monoclinic LiMnMoO$_4$F (space group No. 9) | r2SCAN | net spin moment 0.00 μB/atom
monoclinic Cr$_5$B$_2$ (space group No. 15) | r2SCAN | maximum on-site magnetic moment 1.16 μ_B | J$_s$ 0.00 T | magnitude of the spin polarisation P at the Fermi energy 0.00 %